Calculated properties

| formula | symmetry | case | theory | result | experimental value |
|---|---|---|---|---|---|
| wurtzite AlSb | P63mc | - | r²SCAN | lattice constant a 4.358 Å; lattice constant c 7.184 Å; density 4.180 g/cm³; mean distance to the nearest neighbour 2.675 Å; shortest distance from Sb to its first shell of neighbours 2.675 Å; longest distance from Sb to its first shell of neighbours 2.685 Å | AlSb (F-43m): density 4.28 g/cm³ |
| FeRuBi2O6 | R3, No. 146 | uniaxial strain ε = +3.6% along [0001] | PBEsol | lattice constant a 5.572 Å; lattice constant c 13.77 Å; density 9.030 g/cm³; mean distance to the nearest neighbour 2.066 Å; shortest distance from Ru to its first shell of neighbours 2.021 Å; longest distance from Ru to its first shell of neighbours 2.028 Å | - |